Computed values

Crystal, Space group, Case, Method, Result
In2Ge2O7, Fd-3m, "neutral O interstitial, 44-atom cell, from the pure elements", r2SCAN+D3(BJ), formation enthalpy 2.19 eV
magnesium cadmium selenide (MgCdSe2), P3m1, "(11-20) surface plane, 8.6 Å thick film", HSE06@PBE, conduction band minimum below the vacuum level 3.81 eV
InGaAsN, Pmm2, -, PBEsol, density of states within about 0.4 eV of the Fermi energy 0.248 states/eV per atom; formation energy referenced to the P-4m2 phases of InGaN2 and InGaAs2 232.6 meV atom⁻¹
scandium indium gallium oxide (Sc2InGaO6), R3, -, HSE06, calculated largest spacing between adjacent energy levels near the Fermi level 4.610 eV; calculated HOMO-LUMO gap 4.610 eV
lead tin sulfide (Pb2SnS3), P2_1/m, "(010) surface plane, 6.3 Å thick film", PBE, E_surf 0.39 J m⁻²
FeB-type zirconium monosilicide(100) slab, -, 13.9 Å thick film, r2SCAN, density of states within about 0.2 eV of the Fermi energy 0.491 states/eV per atom
AgAlSSe(010) slab, Cc, 4.1 Å thick film, HSE06, conduction band minimum below the vacuum level 3.23 eV
3R-niobium disulphide, -, "freestanding sheet, 1L", PBE+D3(BJ), mean nearest-neighbor separation 2.471 Å; out-of-plane distance between the outermost atoms 3.133 Å; a 3.310 Å